Crystal	Symmetry	Case	measured	Functional	Θ_D (elastic) [K]
SiSn	P-6m2	-	-	r²SCAN	334.5
ordered Si0.5Ge0.5	C2/m, #12	-	-	GFN1-xTB (tight binding)	384.9
awaruite (Ni3Fe)	-	-	Ni3Fe (phase not stated): Debye temperature 400 K (calorimetric, approximate value, specific heat)	GGA-PBEsol	521.0
C5 Ge1 Si5 Sn1	Cm, #8	-	-	PET-MAD-S 1.6 (machine-learned potential)	750.4
Cd1 Hg1 Mg1 S3	P3m1, #156	-	-	LDA	207.9
ordered Hg0.25Mg0.75S0.75Se0.25	P3m1, #156	-	-	GGA-PBE	246.1
layered hexagonal AlN	P63/mmc	started as P63/mmc	AlN (wurtzite, P63mc): Debye temperature 1150 K	PET-OMAD-S+D3(BJ) (machine-learned potential)	914.2
LiBPbO4	I-4	-	-	GGA-PBEsol	351.3